At the r²SCANh level, GaNaK₂As₂ [Ibam] shows a calculated energy gap of 1.84 eV.
At the DFT-HSE06 level, Ga3AlN4 [P3m1] shows a calculated energy gap of 3.64 eV. When Al0.25Ga0.75N (alloy, amorphous) is measured, the optical gap is 4.1 eV (film, from transmission cutoff near 300 nm, UV-visible transmission).
According to DFT-HSE06, KNaMg2Si4O10F2 [C2/m] has a calculated energy gap of 7.28 eV.
At the DFT-HSE06 level, Sc₂MgO₄ [Fd3̄m] shows a calculated energy gap of 5.75 eV.
At the rev-vdW-DF2 level, 2H-MoTe₂ shows a calculated energy gap of 0.70 eV. As measured, MoTe2 (P63/mmc) has a band gap of 1.0 eV (indirect, bulk).
According to DFT-HSE06, tavorite LiMnPO₅H has a calculated energy gap of 2.67 eV.
According to r²SCAN+U, ZrCrO₄ [C2/c] has a calculated energy gap of 0.98 eV.
According to DD-RSH-CAM with spin-orbit coupling, BaSbSe₂F [P1̄] has a calculated energy gap of 2.20 eV.
According to r²SCAN+rVV10, MgCN₂ [R3̄m] has a calculated energy gap of 4.22 eV.
According to DFT-HSE06, AlCd₂AgS₄ [I4̄2m] has a calculated energy gap of 2.48 eV.
At the r²SCAN+rVV10 level, Sc₂PbTe₄ [I4₁/amd] shows a calculated energy gap of 0.70 eV.
At the DFT-r2SCAN level, WGd₂O₆ [P2₁2₁2₁] shows a calculated energy gap of 3.80 eV.